DFT results

crystal & case & theory & remark & (0/+) donor level below the conduction band [eV] & (0/+) donor level above the valence band [eV] \\
\hline
substitutional nitrogen impurity (N_O) in amorphous InGaZnO$_4$ prepared by melt quenching at 270 K/ps & O site with initial bond lengths O–Zn = 2.00 and 2.00 Å, O–In = 2.09 Å, O–Ga = 2.26 Å & DFT (r2SCAN) & a learned potential made the glass; not checked against measurements, and a related check on crystals missed; a single hole may be bound too weakly; one site in one model; includes a lasting rearrangement of the glass & 0.38 & 0.78 \\